HfZrSi2 (Pmc2_1), +0.8% (010) biaxial strain / SevenNet-l3i5 (machine-learned potential) / E_strain: 1.759 meV per atom / mean biaxial stress (tension positive): 1.996 GPa
hcp Ir (P63/mmc), -1% biaxial strain in the (0001) plane / SevenNet-0 (machine-learned potential) / E_strain: 3.241 meV per atom / mean biaxial stress (tension positive): -3.681 GPa
MnFeCo2 (Imm2), biaxially strained by +2.4% in the (001) plane, cell otherwise fixed / MEAM (force field) / E_strain: 17.34 meV per atom / mean biaxial stress (tension positive): 9.456 GPa
BaAg2SnSe4 (I222), -3% strain applied along the [001] axis / DFT-PBEsol / E_strain: 2.667 meV per atom / σ (uniaxial, tension positive): -1.050 GPa
NbVO5 (Pmn2_1), -2% strain applied along the [010] axis / PET-OMat-S (machine-learned potential) / E_strain: 1.586 meV per atom / σ (uniaxial, tension positive): -1.988 GPa
BaSrZr2O6 (Imm2), +1.2% strain applied along the [001] axis / SevenNet-l3i5 (machine-learned potential) / E_strain: 1.445 meV per atom / σ (uniaxial, tension positive): 2.598 GPa
Ruddlesden-Popper Sr2ZrO4 (I4/mmm), +0.5% strain applied along the [110] axis / DFT-PBEsol / E_strain: 0.164 meV per atom / σ (uniaxial, tension positive): 0.768 GPa
A-type Y2O3 (P-3m1), biaxially strained by +2% in the (10-10) plane, cell otherwise fixed / CHGNet 0.3.0 (machine-learned potential) / E_strain: 9.184 meV per atom / mean biaxial stress (tension positive): 5.148 GPa
Sb2STe2, 2D sheet, in-plane εxx = εyy = +0.75% / LAK / E_strain: 0.818 meV per atom / average in-plane stress (tensile positive): 0.568 N/m
anatase TiO2 (I4_1/amd), +1% strain applied along the [110] axis / PET-OMat-S+D3(BJ) (machine-learned potential) / E_strain: 0.585 meV per atom / σ (uniaxial, tension positive): 1.674 GPa
Cu2InAlO4 (P-3m1), -1.6% (0001) biaxial strain / DFT-PBEsol / E_strain: 4.877 meV per atom / mean biaxial stress (tension positive): -3.936 GPa
MoSSe (P-6m2), -2.4% uniaxial strain along [1-100] / GFN1-xTB (tight binding) (remark: doubtful: it relaxed to a cell whose proportions differ from the given one's by over 8%) / E_strain: 4.596 meV per atom / σ (uniaxial, tension positive): -3.307 GPa
InGaS2, 2D sheet, in-plane εxx = εyy = -0.5% / MACE-MPA-0 (machine-learned potential) / E_strain: 0.409 meV per atom / average in-plane stress (tensile positive): -0.415 N/m
RuCoNi2Si8 (R3m), shear strain of +2.25% between the [1-100] and [0001] directions / GFN1-xTB (tight binding) / E_strain: 0.029 meV per atom / τ: 0.442 GPa
WMoSe4, 2D sheet, in-plane uniaxial ε = +2.25%, ⊥ shortest lattice translation, other dimensions kept constant / MACE-MPA-0 (machine-learned potential) / E_strain: 5.590 meV per atom / 2D uniaxial stress σ (positive in tension): 2.441 N/m
SnSiGe2 (R3m), -1% (10-10) biaxial strain / GFN1-xTB (tight binding) / E_strain: 1.829 meV per atom / mean biaxial stress (tension positive): -1.170 GPa
HfSSe, 2D sheet, uniaxially strained by +1.6% along a shortest lattice vector, transverse dimensions unchanged / DFT (LDA) / E_strain: 1.905 meV per atom / 2D uniaxial stress σ (positive in tension): 1.242 N/m
IrPtGeSi (Pm), -1.5% biaxial strain in the (001) plane / PET-OMAD-S (machine-learned potential) / E_strain: 6.523 meV per atom / mean biaxial stress (tension positive): -4.758 GPa
In4GaSb5 (Cm), -2.4% biaxial strain in the (001) plane / DFT-PBE (remark: doubtful) / E_strain: 8.795 meV per atom
Rb2K3Cl5 (C2/m), -1% (001) biaxial strain / DFT-PBEsol / E_strain: 0.998 meV per atom / mean biaxial stress (tension positive): -0.365 GPa
NbMoSn2S8 (Pmm2), +2.25% biaxial strain in the (010) plane / SCAN (remark: doubtful: it includes the strain energy of another functional's geometry) / E_strain: 4.391 meV per atom
rhodochrosite (MnCO3), +0.5% strain applied along the [11-20] axis / PET-OMat-S (machine-learned potential) / E_strain: 0.129 meV per atom / σ (uniaxial, tension positive): 0.784 GPa
ScInN2 (R-3m), -2% (0001) biaxial strain / PET-OMAD-S (machine-learned potential) / E_strain: 12.93 meV per atom / mean biaxial stress (tension positive): -8.944 GPa
c-BN, biaxially strained by -2.4% in the (001) plane, cell otherwise fixed / DFT-r2SCAN / E_strain: 22.84 meV per atom / mean biaxial stress (tension positive): -26.49 GPa
Sc4InAl2GaN8 (P2/m), -1% strain applied along the [010] axis / PET-MAD-S 1.6+D3(BJ) (machine-learned potential) / E_strain: 1.501 meV per atom / σ (uniaxial, tension positive): -4.466 GPa
InGaSe2 (R3m), +3% biaxial strain in the (0001) plane / PET-OMat-S+D3(BJ) (machine-learned potential) / E_strain: 12.63 meV per atom / mean biaxial stress (tension positive): 2.392 GPa
CdSeMoO6, 2D sheet, in-plane εxx = εyy = +1% / CHGNet 0.3.0 (machine-learned potential) / E_strain: 0.919 meV per atom / average in-plane stress (tensile positive): 0.951 N/m
SnSi6Ge7 (R3), biaxially strained by +1.6% in the (0001) plane, cell otherwise fixed / PET-OMat-S (machine-learned potential) / E_strain: 6.022 meV per atom / mean biaxial stress (tension positive): 2.541 GPa
Co3NiSi8 (C2/m), -1% uniaxial strain along [010] / PET-OMAD-S (machine-learned potential) / E_strain: 0.914 meV per atom / σ (uniaxial, tension positive): -2.253 GPa
HgSiN2 (P3m1), +2.4% (11-20) biaxial strain / DFT-r2SCAN / E_strain: 13.36 meV per atom / mean biaxial stress (tension positive): 6.918 GPa
Fe3C2 (I4/mmm), biaxially strained by +1.5% in the (001) plane, cell otherwise fixed / DFT-PBE (remark: doubtful) / E_strain: 6.663 meV per atom
FeRhGe (P-62m), shear strain of +2.25% between the [11-20] and [1-100] directions / PET-OMat-S (machine-learned potential) / E_strain: 1.026 meV per atom / τ: 1.025 GPa